Computed values

PBEsol on rescaled r2SCAN geometries run on TaN [P-62m], Br_i center, lowest-energy site, Br kicks out N and occupies its site, Br coordinated by 5 Ta and 4 N, host N displaced off-lattice, Br referenced to gas-phase Br2 (remark: not checked against measurements; the small cell strains the interstitial, raising its energy) finished: E_sol (no ZPE) = 8.64 eV, ZPE-corrected solution energy (ZPE from r2SCAN) = 8.68 eV
RPBE on r2SCAN geometries run on AuAl2 [Fm-3m], Be_Al center, rich limits from the elemental reference phases or the onset of spontaneous vacancy formation, neglecting secondary compound phases (remark: not checked against measurements) finished: solution energy of Be under Au-rich conditions, relative to bulk Be = 0.23 eV, solution energy of Be under Al-rich conditions, relative to bulk Be = 0.85 eV
r2SCAN meta-GGA run on TiAl3 [I4/mmm], sulfur trapped by the titanium vacancy, S coordinated by 3 Ti and 9 Al, one Al displaced from its site onto the Ti sublattice, vacancy formation energy included, S referenced to S2 gas and removed Ti to elemental Ti (remark: not checked against measurements) finished: E_sol (no ZPE) = 1.53 eV, solution energy E_sol including zero-point energy = 1.55 eV
PBEsol on r2SCAN geometries run on Ti2AlC [P6_3/mmc], Ca_Al center (remark: not checked against measurements) finished: Ca impurity formation energy, referenced to bulk Ca and bulk Al = 2.18 eV